{"formula": "thermal ALD of Ni2Si on Ni-terminated δ-Ni2Si(100) (axes b < a < c) from Ni(iPr-dad)2, then SiH3Cl", "case": "doses: 10 Pa for 2 s then 100 Pa for 10 s, with 5 s purges, iPr-dad: 1,4-diisopropyl-1,4-diazabutadiene", "xc": "a mean-field microkinetic model on optB88-vdW//rev-vdW-DF2 (worse than guessing on published processes)", "remark": "this model missed its lab check; growth from the precursor alone may be false; the model has no sink for the precursor's carbon, so any that stays limits growth; some by-products' volatility is assumed; saturation is unsure, as dense layers rebuild the surface; no growth of Ni2Si, with solid C favoured; that may be false, as this functional puts deposition too far uphill", "net Ni growth per cycle (100 °C) [atoms/nm²]": 0.00, "net Si growth per cycle (100 °C) [atoms/nm²]": 0.00}
{"formula": "NiSi film grown by thermal ALD from successive Ni(PF3)4, Si2Cl6 and H2 exposures, in that order, on Ni/Si-terminated NiSi(111)", "case": "doses: 10 Pa for 2 s then 100 Pa for 10 s then 100 Pa for 10 s, with 5 s purges", "xc": "a mean-field microkinetic model on optB88-vdW//rev-vdW-DF2 (worse than guessing on published processes)", "remark": "this model missed its lab check; no growth of NiSi; that may be false, as this functional puts deposition too far uphill", "net Ni growth per cycle (100 °C) [atoms/nm²]": 0.00, "net Si growth per cycle (100 °C) [atoms/nm²]": 0.00, "net Ni growth per cycle (200 °C) [atoms/nm²]": 0.00, "net Si growth per cycle (200 °C) [atoms/nm²]": 0.00, "net Ni growth per cycle (300 °C) [atoms/nm²]": 0.00, "net Si growth per cycle (300 °C) [atoms/nm²]": 0.00}